DFT results

gas-phase reaction SiCl(CH3)3 + SiH(OSiH3)3 → SiH(CH3)3 + SiCl(OSiH3)3, second reactant: a molecular model of a hydride; surface modeled: silica by PW6B95-D3(BJ)//ωB97X-D3(BJ) (remark: not checked against measurements) → activation enthalpy ΔH‡ at 298 K for the singlet pathway from isolated reactants 155.5 kJ/mol
FSG (SiOF) with 7 at.% F (modeled as Si36F8O68), reaction Si-O + HCl → Si-Cl + H-O of one molecule with one Si-O bond, at one 1.62 Å bond picked for a low product, with the attacked Si bonded to 1 F and 3 O, and the leaving O to 2 Si at an angle of 135° to the bond by transition-state theory on r2SCAN+rVV10 (remark: not checked against measurements; the glass is a bond-switching model; no tunnelling or back reaction) → log10 of the pre-exponential factor in s⁻¹ at 25 °C, including the zero-point contribution 11.5, log10 of the rate constant in s⁻¹ from the pre-reaction complex at 400 °C -0.5, log10 of the reaction rate per bond in s⁻¹ at 400 °C, in equilibrium with the gas at 1 bar -3.5, log10 of the pre-exponential factor in s⁻¹ at 400 °C, including the zero-point contribution 11.0, log10 of the rate constant in s⁻¹ from the pre-reaction complex at 900 °C 4.3, log10 of the reaction rate per bond in s⁻¹ at 900 °C, in equilibrium with the gas at 1 bar 0.3
LiNbO3-type LiTaO3, B_Ta defect by r2SCAN with HSE06 band edges (remark: the carriers may be the host's own; a charge may not be stable; the host's gap is unsure; the carriers probably lie mostly on the host's atoms) → (+4/+3) CTL above the VBM 0.34 eV, (+4/+3) CTL below the CBM 5.10 eV
Ag5Pb2O6 [P-31m], after r2SCAN structural relaxation by PBEsol → G/A (ballistic) across (0001) 0.123 ×10¹⁵ S/m², G/A (ballistic) across (10-10) 0.171 ×10¹⁵ S/m², G/A (ballistic) across (11-20) 0.169 ×10¹⁵ S/m², G/A (ballistic) across (10-11) 0.145 ×10¹⁵ S/m²
zinc-blende ZnSe [F-43m], C on Zn's site by DD-RSH-CAM → ZPL energy for hole capture by the 0 charge state 1.76 eV, lattice reorganization energy λ (h⁺ capture, initial q = 0) 0.75 eV, mean energy of the phonons coupled to hole capture by a centre of charge 0 20 meV, S (Huang–Rhys, lower bound) for h⁺ capture at q = 0 37.2, classical energy barrier for hole capture by multiphonon emission at charge 0 0.34 eV, PL peak position for radiative hole capture by the 0 charge state 1.01 eV
free-standing (101)-cut membrane of rutile-structured TiO2 (P42/mnm) comprising 6 cationic layers, 2×1 cell, with 1 × (O replaced by 2 F) on each face per 50 Å² cell by r2SCAN+rVV10 (remark: not checked against measurements) → E_surf (mean of both faces, relative to the crystal and free HF and H2O at 0 K) 0.8 J/m^2, reaction energy ΔEr of the pristine film with HF, releasing H2O, per O replaced by 2 F (negative if favourable) -2.187 eV, size of the vacuum-level shift from one face to the other 0.01 eV, IE shift vs. bare film (from bulk Ev, avg. of both faces) 0.76 eV
SrF2 (111) surface, reaction Sr* + F* + Si(CH3)3(OCH3)(g) → Sr(OCH3)* + SiF(CH3)3(g) at a top Sr atom (originally bonded to 7 F), in-plane supercell area: 1.29 nm2 by r2SCAN+rVV10 (remark: not checked against measurements) → ligand uptake energy (negative = exothermic) 0.35 eV
ring opening of cyclic C6* to a C6* chain on the Si-terminated CoSi2(111) surface, chain-C6: a chain of bare carbon atoms, ring-C6: a ring of bare carbon atoms by rev-vdW-DF2 (remark: this method missed its lab check) → activation energy from the adsorbed reactant 0.57 eV
gas-phase reaction Hf(CH3O)3Cp + Si(OH)(CH3)(OSiH3)2 → Hf(OSi(CH3)(OSiH3)2)(CH3O)2Cp + CH3OH, second reactant: a molecular model of a silanol beside a methyl; surface modeled: a low-k organosilicate by transition-state theory with Eckart tunneling on PBE0-D3(BJ)//ωB97X-D3(BJ) (remark: not checked against measurements; overstated, as the saddle lies below the reactants) → log10 of the high-pressure-limit rate constant (cm³ molecule⁻¹ s⁻¹) at 100 °C -13.4, log10 of the high-pressure-limit rate constant (cm³ molecule⁻¹ s⁻¹) at 200 °C -14.6, log10 of the high-pressure-limit rate constant (cm³ molecule⁻¹ s⁻¹) at 300 °C -15.3, log10 of the high-pressure-limit rate constant (cm³ molecule⁻¹ s⁻¹) at 400 °C -15.7
layered hexagonal (held flat) AlN with In on 33.3% of the cation sites, clamped to the wurtzite phase's (0001) plane at +1% biaxial strain, one quasi-random Al32In16N48 cell by PBEsol (remark: not checked against measurements) → energy above the wurtzite film 429.3 meV per formula unit
amorphous oxide with a metal composition of In:Ga:Zn = 1:3:2, Zn atom (bonded to 5 O at 1.88 to 2.13 Å), melt-quench model no. 4, without defects by LAK on r2SCAN geometries (remark: such values missed their lab check; a learned potential made the glass) → electric quadrupole interaction constant C_Q(⁶⁷Zn) -16.6 MHz
amorphous SiO2 with 1.4 free OH per nm², ligand transfer O* + SO2Cl2 → O-SO2Cl* + Cl*, which hands Cl to a top Si atom (originally bonded to 4 O), in-plane supercell area: 1.45 nm2 by transition-state theory on ωB97M-V//r2SCAN+rVV10 (remark: not checked against measurements; one patch of a glass that a learned potential made; the site is in a strained three-membered ring; the surface is metastable, as it has a lower form) → base-10 logarithm of the forward rate per unoccupied site in s⁻¹, from the gas at 1 Torr, 150 °C -22.3, base-10 logarithm of the forward rate per unoccupied site in s⁻¹, from the gas at 1 Torr, 250 °C -17.9, base-10 logarithm of the forward rate per unoccupied site in s⁻¹, from the gas at 1 Torr, 350 °C -15.0, common logarithm of the elementary-step rate constant in s⁻¹ at 150 °C, referenced to the adsorbed state -17.7, common logarithm of the elementary-step rate constant in s⁻¹ at 250 °C, referenced to the adsorbed state -12.0, common logarithm of the elementary-step rate constant in s⁻¹ at 350 °C, referenced to the adsorbed state -8.1